When Cd-doped Ge (Fd-3m, 3.4×10²⁰ cm⁻³, 0.781 at.% substitutional Cd) (periodic neutral impurities, r2SCAN lattice of the undoped host) is calculated with r2SCAN meta-GGA (remark: not checked against measurements), the calculated change in the band gap from the dopants' lattice strain alone is -0.012 eV.
We ran r2SCAN meta-GGA on Si (Fd-3m) with Be on 3.12% of the Si sites (1.5×10²¹ cm⁻³) (periodic array of neutral dopants, at the undoped r2SCAN lattice) (remark: not checked against measurements) and found that its calculated change in the band gap from the dopants' lattice strain alone is -0.017 eV.